Simulation summary

A tungsten dopant on a gallium site in GaAl3P4 in P-43m, no. 215 (ordered alloy) was studied in r²SCAN with HSE06 band edges, where its ZPL position for hole capture by a center of charge 0 equals 1.61 eV, its structural relaxation energy after a defect of charge 0 captures a hole equals 0.09 eV and its emission linewidth at 300 K for hole capture by the 0 charge state equals 0.16 eV.
Within HSE06-D3(BJ)//r²SCAN+rVV10, the reaction O-Si(NCO)3* + NH3 → O-Si(NCO)2(NH2)* + HNCO (co-reactant's ligand exchange; following O-H* + Si(NCO)4 → O-Si(NCO)3* + HNCO; the grafted Si is bonded to one O of the surface) on α-cristobalite SiO2(101) with 4.9 single silanols per nm² (1.63 nm² cell) (remark: other bonds change too; the reference surface relaxed to a lower form) is found to have a theoretical final-state band gap Eg of the thin slab (with surface states, without any gas-phase product) of 6.98 eV, a post-reaction HOMO level of the slab relative to E_vac (any gaseous by-product removed) of -8.05 eV and a vacuum-referenced LUMO level of the slab after the step and desorption of any gaseous product of -1.07 eV.
A complex of a chlorine dopant on an oxygen site and a carbon dopant on an oxygen site in alpha-Al2O3 (minimum-energy configuration at every charge state) was studied in DFT (r2SCAN) (remark: the supercell may bias an open shell's anisotropy; not checked against measurements), where its dE_f/dε for biaxial strain in the (001) plane, tension positive, q = 0 equals -447 meV/%, its rate of change of the formation energy with uniaxial-stress tensile strain along [100], q = 0, lowest value over orientations equals -169 meV/% and its highest slope of formation energy vs. tensile strain among defect orientations, uniaxial stress along [100], charge 0 equals -144 meV/%.
Within harmonic transition-state theory on optB88-vdW//rev-vdW-DF2, the elementary step SiH3N(CH3)2* → N(CH3)2* + SiH3* over the Si termination of NbSi2(10-12) in the presence of preadsorbed niobium (16.9 atoms/nm²) (A = 1.53 nm²) (remark: the same calculation in rev-vdW-DF2 missed its lab check on clean surfaces' barriers; the surface itself rearranges; the layer rearranges into a lower form than its reference; an adsorbed state may be short-lived; it may split as it lands; counts from the reactant's rearranged layer; the layer is metastable; only an estimate, as no saddle converged; may be too fast, as any rise to the separated fragments isn't counted) is found to have a log₁₀ of the forward rate constant kf (s⁻¹) at 200 °C of 12.0, a log₁₀ of the forward rate constant kf (s⁻¹) at 300 °C of 12.1 and a log₁₀ of the forward rate constant kf (s⁻¹) at 400 °C of 12.2.
An In atom (bonded to 5 O; 2.58 Å from the defect) at an O vacancy (charge +2; the missing O was bonded to 3 In; nearest metals In at 2.5 Å, In at 2.6 Å, In at 3.0 Å, Zn at 3.2 Å and Zn at 3.4 Å) in amorphous indium gallium zinc oxide with an atomic ratio of In:Ga:Zn = 3:1:2 was studied in DFT (r2SCAN) (remark: not checked against measurements; a learned potential made the glass; without the cell's charged background, about 0.2 eV higher per unit of positive charge; with the core hole its sign may differ), where its In 1s XPS binding energy shift (initial-state approximation) referenced to the mean of all In sites in the defect-free film equals -0.05 eV and its change in the atom's initial-state In 1s binding energy on introducing the defect equals -0.22 eV.
cerium-doped Hf0.5Zr0.5O2 in the polar Pca2_1 phase, Ce on 12.5% of cation sites (Hf14Zr14Ce4O64 SQS (one configuration), (111) film strained biaxially by 0%, collective polarization reversal, o-t-o path) was studied in DFT (LDA) (remark: the same calculation in r2SCAN+rVV10 missed its lab check; real films switch at far lower fields), where its intrinsic coercive field from the maximum slope of the switching path, forward equals 8.9 MV/cm and its homogeneous-switching coercive field from the path's steepest slope, backward equals 8.4 MV/cm.
Within r²SCAN on HSE06 geometries, a copper dopant on a lanthanum site in A-La2O3 (q = +1, S = 1/2, approximately C1 symmetry) (remark: a lower, rearranged state exists) is found to have a total spin-up minus spin-down population of the Cu atoms of 0.00 electrons, a total spin-up minus spin-down population of the La atoms of -0.01 electrons and a total spin-up minus spin-down population of the O atoms of 1.01 electrons.
the reaction CH2C(C)C(CH3)CO* + O* → CHC(C)C(CH3)CO* + OH* on Ru(10-15) was studied in rev-vdW-DF2 (remark: the barrier may be far too high, as the path may not begin at the reactant's lowest pose), where its magnitude of the imaginary frequency at the transition state in the rigid-slab approximation equals 1389 cm⁻¹.
Within PBE0-D3(BJ) on r²SCAN+rVV10 geometries, the reaction Al-O + NH3 → Al-NH2 + H-O of one molecule with one Al-O bond in Al2SiO5 (amorphous) (lowest value found among bonds of this type) (remark: barely checked against measurements; a learned potential made the glass; probably about 0.2 eV too low, to judge by coupled cluster on molecules; the search is unsure in glasses with a metal; the attacked bond doesn't fully break) is found to have an ETS (vs. free gas + empty glass) of -0.44 eV.
An O atom (bonded to 1 In and 2 Ga; 2.83 Å from the defect) at an O vacancy (charge +2; the missing O was bonded to 2 In and 1 Ga; nearest metals Ga at 1.8 Å, In at 2.0 Å, In at 2.5 Å, In at 3.4 Å and Zn at 3.5 Å) in amorphous In-Ga-Zn oxide (In:Ga:Zn = 3:1:1) was studied in LAK on r²SCAN geometries (remark: such values missed their lab check; a learned potential made the glass; includes a lasting rearrangement of the glass; the sign means little, as η is near 1), where its ¹⁷O quadrupole coupling constant (C_Q) equals -2.55 MHz.
a Si vacancy near the interface of a pseudomorphic Ge layer grown on Si(001) (4.8 Å from interface 1 into the Si, bonded to 4 Si atoms) was studied in hybrid DFT (HSE06) (remark: one site in one model; this method missed its lab check), where its effective correlation energy U_eff at charge state -1 equals 0.10 eV.
Within r²SCAN on HSE06 geometries, a complex of a tantalum dopant on a hafnium site and an aluminum dopant on a hafnium site in HfZrO4 in Pc, no. 7 (polar orthorhombic phase, Hf and Zr in alternate (001) planes, charge -1, spin 1/2, about C1 symmetry, nucleus: Hf with 7 O at 2.04 to 2.26 Å, 3.78 Å from the atom with the most spin) (remark: hardly checked against measurements for such a metal; the isotropic part lacks core polarization) is found to have an isotropic component of the ¹⁷⁷Hf hyperfine tensor of 2.18 MHz and a ¹⁷⁷Hf anisotropic hyperfine parameter b (A∥ = a + 2b) of 0.41 MHz.
Within DFT (r2SCAN), a Zn atom (neighbours O at 1.94, 1.97, 1.99 and 2.10 Å; nearest metal Zn at 2.93 Å; 3.66 Å from the defect) at interstitial H (charge +1; as a hydroxyl; nearest metals Ga at 2.3 Å, Zn at 2.3 Å, Zn at 2.7 Å, Ga at 2.8 Å and In at 3.0 Å) in amorphous InGaZnO4 of low density (5.53 g/cm³) (remark: such values missed their lab check; a learned potential made the glass; the sign means little, as η is near 1) is found to have a ⁶⁷Zn quadrupolar coupling constant C_Q of 21.1 MHz and an EFG asymmetry parameter η of 0.93.
A Ga atom (bonded to 5 O; 3.25 Å from the defect) at interstitial H (charge -1; as a hydroxyl; nearest metals Ga at 2.2 Å, Ga at 2.3 Å, In at 2.7 Å, Ga at 3.3 Å and Ga at 3.6 Å) in amorphous In-Ga oxide (In:Ga = 1:5) was studied in LAK on r²SCAN geometries (remark: such values missed their lab check; a learned potential made the glass; the structure isn't a minimum in HSE06; it may ionize in a larger cell; metals trap two of the electrons, and in HSE06 such forms are almost never as stable as charge +1), where its ⁷¹Ga quadrupolar coupling constant C_Q equals 15.5 MHz.
A C vacancy (charge 0; 0.8 Å into the 4H-SiC from the interface; nearest its centre are O at 0.4 Å, Si at 1.7 Å and Si at 1.9 Å) in a stack of SiO2 on 4H-SiC(11-20) was studied in PBEsol on HSE06 geometries (remark: atoms' shifts narrowly missed their lab check; one small model of the interface; atoms move off their sites), where its defect-induced initial-state Si 2p core-level shift for one atom 2.8 Å from the defect center equals -0.58 eV, its defect-induced initial-state C 1s core-level shift for one atom 2.8 Å from the defect center equals -0.30 eV, its defect-induced C 1s core-level binding energy shift (initial-state approximation, single atom at 3.0 Å from the defect centre, lower-valued of 2 groups there) equals 0.00 eV, its initial-state ΔBE(C 1s) due to the defect (single atom, higher ΔBE of 2 site types 3.0 Å from defect center) equals 0.17 eV, its defect-induced initial-state O 1s core-level shift for one atom 3.1 Å from the defect center equals 0.00 eV and its defect-induced C 1s core-level binding energy shift (initial-state approximation, single atom at 3.1 Å from the defect centre, lower-valued of 2 groups there) equals -0.11 eV.
F⁻-induced Si–C bond scission in Si(OH)3–CH3 (low-k SiCOH cluster model) in aqueous solution (with 1 more explicit water and 1 M etchant, adduct-forming associative path) was studied in ωB97M-V/C-PCM//B3LYP-D4 (remark: this method missed its lab check; with so few waters the separated reactants lie too high, so the etchant seems too reactive), where its ΔGRC relative to isolated reactants (T = 25 °C) equals -13.5 kJ mol⁻¹, its relative Gibbs energy of TS1 (Si-F formation, 25 °C, separated reactants taken as zero) equals 18.6 kJ mol⁻¹, its free energy of the adduct intermediate relative to the isolated reactants at 25 °C equals 10.1 kJ mol⁻¹, its free energy of the second transition state (Si–C bond breaking, 2 hydrogen transfers) with respect to the isolated reactants at 25 °C equals 121.7 kJ mol⁻¹ and its G_rel of the product complex (25 °C, reference: infinitely separated reactants) equals -92.5 kJ mol⁻¹.
Within r²SCAN+rVV10, a platinum dopant on a germanium site in Ge4SeS3 in P-1, no. 2 (ordered alloy, Wyckoff position 2i with 2 S and 1 Se neighbors at an average distance of 2.48 Å) is found to have a shortest Pt–S bond length, q = +1 of 2.39 Å, an off-center displacement of Pt (charge state +1) of 0.86 Å, a shortest Pt–S bond length, q = 0 of 2.33 Å, an off-center displacement of Pt (charge state 0) of 1.47 Å, a shortest Pt–S bond length, q = -2 of 2.34 Å and an off-center displacement of Pt (charge state -2) of 0.99 Å.
Within DD-PBE0 on HSE06 geometries, a hafnium dopant on a gallium site in 3C-GaP (charge 0, spin 1/2, about D2 symmetry, nucleus: P with 4 Ga at 2.35 to 2.36 Å, 5.99 Å from the atom with the most spin, mean of 4 alike) is found to have a local spin population from Voronoi analysis of 0.007 electrons.
Within PBEsol on HSE06 geometries, a complex of hydrogen in an interstitial position and a strontium dopant on a hafnium site in ferroelectric orthorhombic HfO2 (charge 0, spin 1/2, about C1 symmetry, nucleus: Sr with 7 O at 2.32 to 2.49 Å and 1 H at 2.41 Å, part of the defect, 2.32 Å from the atom with the most spin) (remark: this charge is never the stable one; the electron may be partly the host's own) is found to have an electric quadrupole coupling constant of strontium-87 of -67.6 MHz and a local spin population from Voronoi analysis of 0.023 electrons.
Gold in an interstitial position in wurtzite BeO was studied in DFT (r2SCAN) (remark: this charge state isn't settled), where its shortest Au–Be bond length, q = -2 equals 2.02 Å, its shortest Au–Be bond length, q = -3 equals 2.00 Å and its shortest Au–Be bond length, q = -5 equals 2.01 Å.
a bilayer of BiTeCl (Te-Bi-Cl from the bottom) midway between AbC AbC and AbC BcA stacking (stacking notation starts at the bottom, capitals mark anions) was studied in HSE06-D3(BJ) on r²SCAN+rVV10 geometries (remark: not checked against measurements; sensitive to the layer spacing, which this method didn't relax), where its relative stacking energy (AbC AbC taken as zero) equals 37.61 meV per unit cell.
A Ta atom (in Cl4Ta; bonded to 4 Cl, and to Ta of the surface) of the adsorbed product of the step TaCl5 → TaCl4* + Cl* on adsorbate-free Ta(110) (coverage = 0.81/nm2) was studied in PBEsol ΔSCF on r²SCAN+rVV10 geometries (remark: its lab check passed, but had no case like this; the product may have lower forms; less sure for a transition metal in a compound), where its BE(Ta 4f7/2) relative to the Fermi edge with single-line experimental calibration equals 23.04 eV and its tantalum 4f7/2 core-electron binding energy shift (ΔCEBE) from the same level in the substrate equals 1.48 eV.
Within ωB97M-V//ωB97X-D3(BJ), the gas-phase protolysis W((CH3)3CN)2(N(CH3)2)2 + N2H4 → W((CH3)3CN)2(N(CH3)2)(NH2NH) + HN(CH3)2 (remark: this method missed its lab check on activation energies) is found to have an enthalpy barrier at 298 K with respect to the free reactants on the singlet potential energy surface of 32.9 kJ mol⁻¹.
interstitial Ir in a-SiCN:H with 39 at.% H (+1 charge state, average over supercells) was studied in r²SCAN+rVV10 on r²SCAN geometries (remark: not checked against measurements; the glass is a bond-switching model; a lower path may be missing), where its activation barrier for moving 10 Å from the ground-state site equals 3.61 eV.